According to LDA, BrCClY2 [Cm] (Cm site ordering) (remark: doubtful: it includes the strain energy of another functional's geometry) has a total energy with respect to the P1-ordered phase of 0.133 meV per atom. At the HSE06 level, Cd2SnSe3S [Cm] (Cm order with 67% unlike pairs) shows a total energy with respect to the P1-ordered phase of -2.306 meV per atom. At the rev-vdW-DF2 level, SSe3 [C2] (ordering with C2 symmetry, 0% of pairs unlike) shows a total energy with respect to the P1-ordered phase of -10.83 meV per atom. At the r²SCAN level, ordered CdSn0.5Ge0.5P1.5As0.5 [Cm] shows a total energy with respect to the P1-ordered phase of 42.53 meV per atom. According to SOGGA, AlGaMgS3Se [Cm] has a total energy with respect to the P1-ordered phase of 15.77 meV per atom. According to MN15, Ag2S3SeSnSr [P2] (remark: doubtful: it includes the strain energy of another functional's geometry) has a total energy with respect to the P1-ordered phase of 0.301 meV per atom. According to r²SCAN, Au2N4TeSe [P-1] (P-1 order with 100% unlike pairs) (remark: doubtful: it includes the strain energy of another functional's geometry) has a total energy with respect to the P1-ordered phase of 1.016 meV per atom. At the TPSSh level, AgHgLiS3SnTe [Cm] (remark: doubtful: it includes the strain energy of another functional's geometry) shows a total energy with respect to the P1-ordered phase of 39.41 meV per atom. According to r²SCAN, Cs2H2SSe [P-1] (ordering with P-1 symmetry, 0% of pairs unlike) (remark: doubtful: a label or description may not fit the structure that was computed) has a total energy with respect to the P1-ordered phase of -1.176 meV per atom.